Within HSE06, PtLa2P2 (P63/mmc) is found to have a calculated band gap of 0.0 eV.